| Formula | Space group | Method | Net moment [μB per atom] |
|---|---|---|---|
| Y2S | R-3m | DFT (r2SCAN) | 0.00 |